1. amorphous In-Ga mixed oxide with a molar In-to-Ga ratio of 1:5, Ga atom (bonded to 4 O; 3.71 Å from the defect) at an O vacancy (charge +2; the missing O was bonded to 1 In and 2 Ga; nearest metals Ga at 1.9 Å, In at 2.2 Å, Ga at 2.3 Å, Ga at 3.2 Å and Ga at 3.3 Å): HSE06 on r²SCAN geometries (remark: such values missed their lab check; a learned potential made the glass) ⁷¹Ga C_Q -23.1 MHz
2. amorphous Ga-Zn mixed oxide with a molar Ga-to-Zn ratio of 1:1, Ga atom (bonded to 4 O; 2.38 Å from the defect) at interstitial H (charge +1; as a hydroxyl; nearest metals Ga at 2.4 Å, Ga at 2.5 Å, Zn at 2.8 Å, Zn at 2.8 Å and Ga at 3.0 Å): LAK on r²SCAN geometries (remark: such values missed their lab check; a learned potential made the glass; the sign means little, as η is near 1) ⁷¹Ga C_Q 8.7 MHz
3. amorphous Ga-Zn mixed oxide with a molar Ga-to-Zn ratio of 2:1, Ga atom (bonded to 4 O; 4.00 Å from the defect) at interstitial H (charge +1; as a hydroxyl; nearest metals Ga at 2.3 Å, Zn at 2.6 Å, Zn at 2.6 Å, Ga at 3.0 Å and Zn at 3.3 Å): LAK on r²SCAN geometries (remark: such values missed their lab check; a learned potential made the glass) ⁷¹Ga C_Q -15.7 MHz
4. amorphous-phase Ga₂O₃, Ga atom (bonded to 5 O and 1 H; to 5 O without the defect; 2.02 Å from the defect) at interstitial H (charge -1; as H on metal; nearest metals Ga at 1.6 Å, Ga at 2.0 Å, Ga at 2.7 Å, Ga at 2.9 Å and Ga at 2.9 Å): LAK on r²SCAN geometries (remark: such values missed their lab check; a learned potential made the glass; usually not the lowest form at this charge) ⁷¹Ga C_Q 15.9 MHz
5. amorphous In-Ga-Zn oxide (In:Ga:Zn = 1:4:1), Ga atom (bonded to 4 O at 1.82 to 1.85 Å), defect-free, quenched sample 6: LAK on r²SCAN geometries (remark: such values missed their lab check; a learned potential made the glass; the sign means little, as η is near 1) ⁷¹Ga C_Q -8.9 MHz
6. In-Ga-Zn oxide (amorphous, 1:3:2 metal atomic ratio), Ga atom (bonded to 5 O; to 4 O without the defect; 2.81 Å from the defect) at an O vacancy (charge +2; the missing O was bonded to 1 In and 2 Ga; nearest metals In at 2.2 Å, Ga at 2.4 Å, Ga at 2.8 Å, Ga at 2.9 Å and Zn at 3.0 Å): r2SCAN meta-GGA (remark: such values missed their lab check; a learned potential made the glass; the sign means little, as η is near 1) ⁷¹Ga C_Q 14.0 MHz, electric field gradient asymmetry parameter 0.95
7. amorphous In-Ga mixed oxide with a molar In-to-Ga ratio of 1:2, Ga atom (bonded to 4 O; 3.45 Å from the defect) at an O vacancy holding one H (charge +1; as H on metal; the missing O was bonded to 1 In and 2 Ga; nearest metals Ga at 1.9 Å, In at 2.2 Å, Ga at 2.3 Å, Ga at 3.1 Å and Ga at 3.7 Å): r2SCAN meta-GGA (remark: such values missed their lab check; a learned potential made the glass) ⁷¹Ga C_Q -10.0 MHz, electric field gradient asymmetry parameter 0.63
8. amorphous Ga-Zn mixed oxide with a molar Ga-to-Zn ratio of 5:1, Ga atom (bonded to 4 O; 3.01 Å from the defect) at an O vacancy (charge +2; the missing O was bonded to 3 Ga; nearest metals Ga at 1.5 Å, Ga at 2.0 Å, Ga at 2.8 Å, Ga at 3.0 Å and Ga at 3.4 Å): HSE06 on r²SCAN geometries (remark: such values missed their lab check; a learned potential made the glass) ⁷¹Ga C_Q -23.5 MHz